DFT-r2SCAN predicts that cubic ScZrP₂ (Fd-3m) has a volume of 18.6 Å³/atom.
SevenNet-0 (machine-learned potential) gives orthorhombic VAl₂Fe (Cccm) (remark: doubtful: it relaxed to a cell whose proportions differ from the given one's by over 8%) a transverse speed of sound in a polycrystal of 2.838 km/s and an elastic Debye temperature of 401.7 K.
MACE-MPA-0 (machine-learned potential) predicts that cubic Fe₁₃Ge₃ (Pm-3m) has a volume of 12.0 Å³/atom.
DFT-HSE06 predicts that tetragonal Fe₆GaCd (P4/mmm) (remark: doubtful: it relaxed to a cell whose proportions differ from the given one's by over 8%) has a magnetic moment of 2.21 μB/atom.
DFT-r2SCAN predicts that tetragonal CsBe₄As₃ (P4/mmm) has an electron effective mass of 0.36 m_e.
DFT-PBEsol gives trigonal BaRhSO₆ (P312) a formation energy of -1.51 eV/atom.
HSE12s predicts that orthorhombic Mn₅PtPdNi₃ (Amm2) has a magnetic moment of 2.44 μB/atom.
r2SCAN+rVV10 gives cubic TaPt (Pm-3m) a formation energy of -0.30 eV/atom.
DFT-r2SCAN predicts that TiCu2Al (Fm-3m) (on the lattice of TiIr2Al) has a theoretical band gap of 0.00 eV.
DFT-r2SCAN predicts that tetragonal YGa₃ (I4/mmm) has a formation energy of -0.51 eV/atom.
PET-OMat-S (machine-learned potential) gives tetragonal MnFe₄Co₄Ni (P4mm) (remark: without LO-TO splitting) a highest zone-center phonon of 294 cm-1.
vdW-DF-C09 gives MnCN2 (R-3m) a magnetic moment of 0.00 μB/atom.